Simulation summary

compound & space group & functional & computed lowest direct band-gap energy E$_{dir}$ [eV] \\
\hline
KAuO$_{2}$ & Cmcm & optB88-vdW & 1.762 \\
NaScAg$_{2}$Cl$_{6}$ & R3 & HSE06 & 4.426 \\
ordered Hg$_{0.25}$Zn$_{0.75}$Te & R3m & HSE06 & 1.209 \\
Rb$_{2}$HfCl$_{6}$ & P-3m1 & GW (G₀W₀@HSE06) & 7.304 \\